[r2SCAN] ruthenium (P6₃/mmc, no. 194), interstitial H paired with F sitting off-centre in the Ru vacancy, supercell: 96 sites, separation: 2.23 Å, shared host neighbors: none, Ru neighbors: 3 for F, 5 for H: change in the relaxation volume on pairing = -0.5 Å³, largest displacement of a host atom = 0.08 Å, Bader charge of F = -0.68 e, shortest F-Ru distance = 2.11 Å, displacement of F off the lattice site = 0.76 Å, Bader charge of H = -0.18 e